Calculated properties

PET-MAD-S 1.6 (machine-learned potential) gives Nb6CN5 (P-31m) a lowest ω_opt(Γ) (< 0 if imaginary) of 173.5 cm⁻¹.

DFT (PBEsol) gives Hf2Mo2C3N (Pmmm) an electronic DOS in a window of about ±0.2 eV centered on the Fermi energy of 0.463 states/eV per atom, a shear modulus (VRH average) of 180.6 GPa, an E_VRH of 446.4 GPa, a Voigt-Reuss-Hill Poisson ratio ν_VRH of 0.236, a longitudinal sound speed in the polycrystalline material of 6.824 km s⁻¹ and a speed of sound (shear waves, polycrystal) of 4.013 km s⁻¹.

SCAN gives potassium thallium chloride (K2TlCl3) (Immm) (+1.5% (100) biaxial strain) a theoretical lowest direct bandgap of 4.354 eV.

DFT (PBEsol) gives Nb5In intermetallic (P4/mmm) ((001) biaxial strain, ε_∥ = +3.6%, ε_⊥ = 0) a theoretical electronic band gap of 0.00 eV.

DFT (PBEsol) gives Al2PSb (R3m) a V/N of 24.6 Å³ per atom.

DFT (r2SCAN) gives AgSbSe3 (Cmcm) (remark: without LO-TO splitting) a highest-frequency Γ mode without LO–TO splitting of 254 cm⁻¹.

DFT (PBEsol) predicts that chalcopyrite MgSiN2 (+3% (001) biaxial strain) has a V/N of 10.7 Å³ per atom.

sX-LDA gives orthorhombic Sb2Se3 (Pnma) (-3% biaxial strain in the (010) plane, other dimensions held) a theoretical electronic band gap of 1.07 eV. In the lab, unstrained Sb2Se3 (Pnma) shows a band gap of 1.2 eV (300 K).

DFT (r2SCAN) predicts that BaAg2HfSe3S (P1) has a conduction-band effective mass of 0.65 m₀.

DFT-LDA gives VPd intermetallic (Pmma) (+1.5% [100] uniaxial strain) a theoretical electronic band gap of 0.00 eV.

WC gives SrAlAgSn2 intermetallic (I-4m2) (remark: doubtful: it relaxed to a cell whose proportions differ from the given one's by over 8%) an electronic DOS in a window of about ±0.2 eV centered on the Fermi energy of 0.512 states/eV per atom.

DFT (r2SCAN) predicts that HfO2 (Pca21) has a ΔH_f of -3.78 eV/atom. When HfO2 (phase not stated) is measured, the formation enthalpy is -266 kcal/mol (298 K).

hybrid DFT (HSE06) predicts that SrSiN2 (I-42d) has a ΔH_f of -1.18 eV/atom.

DFT (PBEsol) gives TiAu5 (Cmmm) (at 15 GPa) (remark: without LO-TO splitting) a highest-frequency Γ mode without LO–TO splitting of 242 cm⁻¹.

DFT (PBEsol) predicts that Sr2BiSbO6 (R-3) (at 8 GPa) (remark: without LO-TO splitting) has a highest-frequency Γ mode without LO–TO splitting of 707 cm⁻¹.

LAK gives KRbMg2Bi2 intermetallic (P4mm) a V/N of 36.1 Å³ per atom.